Calculated properties

initially clean Ge(100)-p(2×2) with buckled dimers after adsorption of 1.6 HBr molecules per nm² (surface unit cell of 1.28 nm²) was studied in r2SCAN+rVV10 (remark: from a provisional projection), where its mean ICOHP of the intact back bonds to Ge before the modification (surface Ge bonded to 1 Br of the added atoms) equals -4.86 eV and its mean ICOHP of the intact back bonds to Ge after the modification (surface Ge bonded to 1 Br of the added atoms) equals -4.93 eV.